compound	space group	system	functional	remark	heat of formation [eV per atom]
monoclinic HfZrCoP	Pm	1 + 1 superlattice	DFT-PBEsol	doubtful: it includes the strain energy of another functional's geometry	-1.01
tetragonal ordered Al0.5Ga0.5Sb	P-4m2	-	DFT-PBE	-	-0.16
SnSb2Se2Te2	-	isolated sheet	PET-MAD-S 1.6+D3(BJ) (machine-learned potential)	-	-0.19
Ge2SbScSe5	-	isolated sheet	DFT (LDA)	-	-0.62
trigonal EuCd2As2	P-3m1	-	DFT-PBE	-	-0.63
ScBiSe2Te	-	isolated sheet	rev-vdW-DF2	doubtful: it includes the strain energy of another functional's geometry	-0.82
tetragonal Be2Fe2CoNiSi2	P-4m2	2 + 2 superlattice	DFT-PBEsol	-	-0.60
hexagonal Ta4NbVN6	P-6	1 + 1 superlattice	SevenNet-0 (machine-learned potential)	-	-0.91
tetragonal BaPbHfSnO6	P4mm	1 + 1 superlattice	DFT-PBEsol	-	-2.50
monoclinic Sn2Pb2S2SeTe	Pm	2 + 2 superlattice	DFT-r2SCAN	doubtful: it includes the strain energy of another functional's geometry	-0.45
orthorhombic PtPdSi2	Pmc2_1	-	SCAN	doubtful: it includes the strain energy of another functional's geometry	-0.69
Co2NiPtSi4	Pmm2	2 + 2 superlattice	DFT-PBEsol	-	-0.56